Computed values

Task: estimate the PBE result for ordered Sn0.5Ge0.25Si0.25 (P3m1) ((0001) in-plane biaxial strain of +1.5%, no out-of-plane cell relaxation).
Answer: mean distance to the nearest neighbour 2.671 Å, shortest distance from Sn to its first shell of neighbours 2.657 Å and longest distance from Sn to its first shell of neighbours 2.711 Å

Task: estimate the PBEsol result for magnesium arsenide (Mg3As2) (P-3m1) (at the lattice parameters of Mg3Sb2).
Answer: mean distance to the nearest neighbour 2.838 Å and mean distance from the As site to its 7 nearest neighbours 2.944 Å

Q: What does PBEsol give for WMo3 (Pmma) (+3.6% uniaxial strain along [001], other dimensions held)?
A: The mean distance to the nearest neighbour is 2.716 Å, the shortest distance from W to its first shell of neighbours is 2.716 Å and the longest distance from W to its first shell of neighbours is 2.782 Å.

Q: What does PBE give for orthorhombic ZnSiN2 (Pna21) (+3% uniaxial strain along [010], other dimensions held)?
A: The mean distance to the nearest neighbour is 1.846 Å, the shortest distance from Si to its first shell of neighbours is 1.763 Å and the longest distance from Si to its first shell of neighbours is 1.780 Å.

Task: estimate the PBEsol result for Bi2RuAlO6 (R3) (on the lattice of Bi2RuFeO6).
Answer: mean distance to the nearest neighbour 2.048 Å and mean distance from the Al site to its 6 nearest neighbours 1.952 Å

Q: What does PBEsol give for Ge3 Si2 Sn1 (C222) ((001) in-plane biaxial strain of +2%, no out-of-plane cell relaxation)?
A: The mean distance to the nearest neighbour is 2.484 Å, the shortest distance from Ge to its first shell of neighbours is 2.451 Å and the longest distance from Ge to its first shell of neighbours is 2.625 Å.

Task: estimate the r²SCAN result for ordered InTe0.5S0.5 (Fmmm) ((100) in-plane biaxial strain of +2%, no out-of-plane cell relaxation).
Answer: mean distance to the nearest neighbour 2.832 Å, shortest distance from S to its first shell of neighbours 2.505 Å and longest distance from S to its first shell of neighbours 2.505 Å

Task: estimate the PBE result for Au1 Cu1 Ni2 Sn2 (P-3m1) (at the lattice parameters of CuPd2AuSn2).
Answer: mean distance to the nearest neighbour 2.739 Å and mean distance from the Ni site to its 11 nearest neighbours 2.907 Å

Task: estimate the PBEsol result for orthorhombic cesium lead bromide ((001) in-plane biaxial strain of +2.4%, no out-of-plane cell relaxation).
Answer: mean distance to the nearest neighbour 3.110 Å, shortest distance from Br to its first shell of neighbours 2.863 Å and longest distance from Br to its first shell of neighbours 3.172 Å

Q: What does PBE give for N2 Nb1 Ti1 (P4/mmm) (uniaxially strained by +2% along [100], zero transverse strain)?
A: The mean distance to the nearest neighbour is 2.162 Å, the shortest distance from Nb to its first shell of neighbours is 2.162 Å and the longest distance from Nb to its first shell of neighbours is 2.198 Å.

Q: What does PBEsol give for vacancy-ordered double perovskite cesium hafnium chloride ((110) in-plane biaxial strain of +3%, no out-of-plane cell relaxation)?
A: The mean distance to the nearest neighbour is 2.713 Å, the shortest distance from Hf to its first shell of neighbours is 2.441 Å and the longest distance from Hf to its first shell of neighbours is 2.445 Å.

Task: estimate the PBEsol result for InScAl4N6 (P3m1) (on the lattice of InGaAl4N6).
Answer: mean distance to the nearest neighbour 1.901 Å and mean distance from the Sc site to its 4 nearest neighbours 2.018 Å

Task: estimate the PBE result for Ge2 Hf1 O8 Ti1 (Cmmm) (at the lattice parameters of HfZr2TiO8).
Answer: mean distance to the nearest neighbour 2.032 Å and mean distance from the Ge site to its 6 nearest neighbours 2.050 Å

Q: What does PBE+D3(BJ) give for Ga1 Sb3 Se4 Te2 (R3m) (at the lattice parameters of ScSb3Se4Te2)?
A: The mean distance to the nearest neighbour is 2.849 Å and the mean distance from the Ga site to its 6 nearest neighbours is 2.735 Å.

Task: estimate the PBE result for Cu1 Li1 S1 (P63/mmc) ((0001) in-plane biaxial strain of +3%, no out-of-plane cell relaxation).
Answer: mean distance to the nearest neighbour 2.502 Å, shortest distance from S to its first shell of neighbours 2.306 Å and longest distance from S to its first shell of neighbours 2.306 Å

Task: estimate the PBE result for Hf3Zr2N5 (R-3m) (-1.5% biaxial strain in the (0001) plane, other dimensions held).
Answer: mean distance to the nearest neighbour 2.238 Å, shortest distance from Hf to its first shell of neighbours 2.215 Å and longest distance from Hf to its first shell of neighbours 2.261 Å

Q: What does PBE give for K1 Na1 Sn7 (P3m1) (at the lattice parameters of KNaPb7)?
A: The mean distance to the nearest neighbour is 3.344 Å and the mean distance from the Sn site to its first shell of neighbours is 3.396 Å.

Task: estimate the PBEsol result for Ca2 Pb1 Sn5 (Pmmm) ([100]–[001] shear strain: +1.5%).
Answer: mean distance to the nearest neighbour 3.301 Å, shortest distance from Sn to its first shell of neighbours 3.286 Å and longest distance from Sn to its first shell of neighbours 3.394 Å

Q: What does PBEsol give for Au1 Ce1 Sn1 (P63mc) (uniaxially strained by +2% along [0001], zero transverse strain)?
A: The mean distance to the nearest neighbour is 2.898 Å, the shortest distance from Ce to its first shell of neighbours is 3.066 Å and the longest distance from Ce to its first shell of neighbours is 3.775 Å.

Q: What does PBEsol give for Cu4 La1 Ni1 (Cmmm) ((001) in-plane biaxial strain of -3%, no out-of-plane cell relaxation)?
A: The mean distance to the nearest neighbour is 2.511 Å, the shortest distance from Cu to its first shell of neighbours is 2.441 Å and the longest distance from Cu to its first shell of neighbours is 2.466 Å.

Q: What does PBEsol give for Ni1 W1 (P4/mmm) ([100]–[001] shear strain: +2.4%)?
A: The mean distance to the nearest neighbour is 2.607 Å, the shortest distance from Ni to its first shell of neighbours is 2.607 Å and the longest distance from Ni to its first shell of neighbours is 2.652 Å.

Task: estimate the PBEsol result for Al4 Sr1 (I4/mmm) ((100) in-plane biaxial strain of +1.6%, no out-of-plane cell relaxation).
Answer: mean distance to the nearest neighbour 2.814 Å, shortest distance from Sr to its first shell of neighbours 3.411 Å and longest distance from Sr to its first shell of neighbours 3.632 Å

Task: estimate the PBEsol result for a sheet of W4Se7S.
Answer: mean distance to the nearest neighbour 2.481 Å, height between the outermost atoms 3.393 Å, lattice constant a 6.511 Å and mean distance from the W site to its 6 nearest neighbours 2.509 Å

Q: What does PBE+D3(BJ) give for Se4 Ta1 Zr1 (P-3m1) (at the lattice parameters of TaMoSe4)?
A: The mean distance to the nearest neighbour is 2.603 Å and the mean distance from the Zr site to its 6 nearest neighbours is 2.630 Å.